Ir impurity in osmium in P6$_3$/mmc, hexagonal was studied in r2SCAN (remark: this method missed its lab check on differences between solutes), where its Q$_{vac}$ (equilibrium, from the most stable site) equals 6.33 eV.